| compound | system | method | remark | result |
|---|---|---|---|---|
| Si–N bond cleavage in Si(OH)3-NHBH2 (a cluster model of SiBN) by HF in aqueous solution | extra explicit waters: 3, etchant: 1 M, mechanism: associative | LC-ωPBE-D3(BJ)/SMD//B3LYP-D4 | this method missed its lab check | Gibbs energy of the reactant complex relative to the separated reactants (25 °C) 18.5 kJ/mol; Gibbs energy of the first transition state relative to the separated reactants (Si-F forms and H transfer, 25 °C) 62.1 kJ/mol; Gibbs energy of the intermediate relative to the separated reactants (adduct, 25 °C) 41.6 kJ/mol; Gibbs energy of the second transition state relative to the separated reactants (Si-N breaks and H transfer, 25 °C) 73.1 kJ/mol; Gibbs energy of the product complex relative to the separated reactants (25 °C) -38.9 kJ/mol |
| YCl2(H2O)–OY(OH)2(H2O) + H3O⁺(aq) (Y–O acid hydrolysis, Y2O3 cluster model) | microsolvated by 3 additional H2O, c(etchant) = 1 mol/L, bond hydrolysis | PBE0-D3(BJ)/SMD//B3LYP-D4 | this method missed its lab check; includes the metal's uptake of water; the metal may hold too few waters; forms with a further bridge, which can be much lower, were left out | Gibbs energy of the reactant complex relative to the separated reactants (25 °C) -135.7 kJ/mol; Gibbs energy of the transition state relative to the separated reactants (Y-O breaks, 25 °C) -85.9 kJ/mol; Gibbs energy of the product complex relative to the separated reactants (25 °C) -90.1 kJ/mol |
| aqueous oxidation of the Si-H bond of Si(SiH3)(NH2)(OH)-H (a cluster model of silicon with nitrogen) by HO2⁻ | reactants plus 3 explicit H2O, etchant conc. 1 M, multistep oxidative route | ωB97M-V/SMD//B3LYP-D4 | this method missed its lab check | Gibbs energy of the reactant complex relative to the separated reactants (25 °C) -0.8 kJ/mol; Gibbs energy of the first transition state relative to the separated reactants (Si-O forms, 25 °C) 18.7 kJ/mol; Gibbs energy of the intermediate relative to the separated reactants (adduct, 25 °C) 2.1 kJ/mol; Gibbs energy of the product complex relative to the separated reactants (25 °C) -445.4 kJ/mol |
| aqueous SiHF2-H + F⁻ reaction (Si–H scission) | extra explicit waters: 3, etchant: 1 M, mechanism: associative | r2SCAN-D4/SMD//B3LYP-D4 | this method missed its lab check | Gibbs energy of the reactant complex relative to the separated reactants (25 °C) 22.3 kJ/mol; Gibbs energy of the intermediate relative to the separated reactants (adduct, 25 °C) -19.4 kJ/mol; Gibbs energy of the second transition state relative to the separated reactants (Si-O forms, Si-H breaks and 3 H transfers, 25 °C) 51.5 kJ/mol; Gibbs energy of the product complex relative to the separated reactants (25 °C) -116.1 kJ/mol |
| Si–O bond-breaking reaction of the SiO2 model cluster Si(OH)F2-OSiH3 with AcOH in water | extra explicit waters: 3, etchant: 1 M, mechanism: associative | ωB97M-V/SMD//B3LYP-D4 | this method missed its lab check | Gibbs energy of the reactant complex relative to the separated reactants (25 °C) 13.4 kJ/mol; Gibbs energy of the intermediate relative to the separated reactants (adduct, 25 °C) 41.4 kJ/mol; Gibbs energy of the second transition state relative to the separated reactants (Si-O breaks and 2 H transfers, 25 °C) 72.8 kJ/mol; Gibbs energy of the product complex relative to the separated reactants (25 °C) 55.6 kJ/mol |
| Zr–O bond cleavage in Zr(OH)3-OZr(OH)3 (a cluster model of ZrO2) by H2SO4 in aqueous solution | route starting with metal binding of the new group, in 1 M pre-associated etchant with 3 extra explicit solvent waters | ωB97M-V/C-PCM//B3LYP-D4 | this method missed its lab check; includes the metal's uptake of water; the metal may hold too few waters; forms with a further bridge, which can be much lower, were left out | Gibbs energy of the reactant complex relative to the separated reactants (25 °C) -143.5 kJ/mol; Gibbs energy of the first transition state relative to the separated reactants (Zr-O forms, 25 °C) -119.2 kJ/mol; Gibbs energy of the first intermediate relative to the separated reactants (with the bond whole and a new group other than water on the metal, 25 °C) -208.3 kJ/mol; Gibbs energy of the second intermediate relative to the separated reactants (with the bond whole and a new group other than water on the metal, 25 °C) -149.9 kJ/mol; Gibbs energy of the third transition state relative to the separated reactants (Zr-O breaks, 25 °C) -139.9 kJ/mol; Gibbs energy of the product complex relative to the separated reactants (25 °C) -131.0 kJ/mol |
| aqueous Si-O bond rupture in the Si(NHSiH3)(OSiH3)(OH)-OSiH3 cluster model of Si oxynitride with F⁻ as the etching species | extra explicit waters: 3, etchant: 1 M, mechanism: associative | LC-ωPBE-D3(BJ)/SMD//B3LYP-D4 | this method missed its lab check | Gibbs energy of the reactant complex relative to the separated reactants (25 °C) 28.5 kJ/mol; Gibbs energy of the first transition state relative to the separated reactants (Si-F forms, 25 °C) 46.1 kJ/mol; Gibbs energy of the intermediate relative to the separated reactants (adduct, 25 °C) 32.7 kJ/mol; Gibbs energy of the second transition state relative to the separated reactants (Si-O breaks, 25 °C) 78.1 kJ/mol; Gibbs energy of the product complex relative to the separated reactants (25 °C) 39.0 kJ/mol |
| Ge-Si bond breaking by HF2⁻(aq) in SiGe modeled as a GeH2(OH)-SiH3 cluster | 3 more waters included explicitly, 1 mol dm⁻³ etchant, proceeds directly with no adduct | PBE0-D3(BJ)/SMD//B3LYP-D4 | this method missed its lab check | Gibbs energy of the reactant complex relative to the separated reactants (25 °C) 21.6 kJ/mol; Gibbs energy of the first transition state relative to the separated reactants (Ge-F forms and Ge-Si breaks, 25 °C) 143.1 kJ/mol; Gibbs energy of the intermediate relative to the separated reactants (with the bond broken and a new group on the center, 25 °C) 137.7 kJ/mol; Gibbs energy of the second transition state relative to the separated reactants (2 H transfers, 25 °C) 138.8 kJ/mol; Gibbs energy of the product complex relative to the separated reactants (25 °C) 8.7 kJ/mol |
| the aqueous cleavage of the Si-C bond of Si(OH)3-CH2SiH3 (a cluster model of SiC or SiCO) by HF2⁻ | 3 further explicit waters, etchant at 1 mol/L, associative path | ωB97M-V/SMD//B3LYP-D4 | this method missed its lab check | Gibbs energy of the reactant complex relative to the separated reactants (25 °C) 19.7 kJ/mol; Gibbs energy of the first transition state relative to the separated reactants (Si-F forms, 25 °C) 58.5 kJ/mol; Gibbs energy of the intermediate relative to the separated reactants (adduct, 25 °C) 35.4 kJ/mol; Gibbs energy of the second transition state relative to the separated reactants (Si-C breaks and 3 H transfers, 25 °C) 142.9 kJ/mol; Gibbs energy of the product complex relative to the separated reactants (25 °C) -84.4 kJ/mol |
| F⁻ attack on SiH3-OH with Si–O bond breaking in aqueous medium | extra explicit waters: 3, etchant: 1 M, mechanism: associative | LC-ωPBE-D3(BJ)/SMD//B3LYP-D4 | this method missed its lab check | Gibbs energy of the reactant complex relative to the separated reactants (25 °C) 24.3 kJ/mol; Gibbs energy of the first transition state relative to the separated reactants (Si-F forms, 25 °C) 50.5 kJ/mol; Gibbs energy of the intermediate relative to the separated reactants (adduct, 25 °C) 35.3 kJ/mol; Gibbs energy of the product complex relative to the separated reactants (25 °C) 36.5 kJ/mol |
| the aqueous cleavage of the Ti-O bond of Ti(OH)3-OTi(OH)3 (a cluster model of TiO2) by NH2OH (by its O) | 3 further explicit waters, etchant at 1 mol/L, direct path with no adduct | PBE0-D3(BJ)/SMD//B3LYP-D4 | this method missed its lab check; includes the metal's uptake of water; the metal may hold too few waters; forms with a further bridge, which can be much lower, were left out | Gibbs energy of the reactant complex relative to the separated reactants (25 °C) -8.5 kJ/mol; Gibbs energy of the product complex relative to the separated reactants (25 °C) 26.5 kJ/mol |
| aqueous cleavage of the Si-Si bond of SiH(NH2)2-SiH3 (a cluster model of silicon-rich nitride) by HF2⁻ | extra explicit waters: 3, etchant: 1 M, mechanism: associative | ωB97M-V/C-PCM//B3LYP-D4 | this method missed its lab check | Gibbs energy of the reactant complex relative to the separated reactants (25 °C) 49.4 kJ/mol; Gibbs energy of the first intermediate relative to the separated reactants (adduct, 25 °C) -17.1 kJ/mol; Gibbs energy of the second transition state relative to the separated reactants (Si-F forms, 25 °C) 36.8 kJ/mol; Gibbs energy of the second intermediate relative to the separated reactants (adduct, 25 °C) -0.4 kJ/mol; Gibbs energy of the third transition state relative to the separated reactants (Si-Si breaks, 25 °C) 22.6 kJ/mol; Gibbs energy of the third intermediate relative to the separated reactants (with the bond broken and a new group on the center, 25 °C) -27.1 kJ/mol |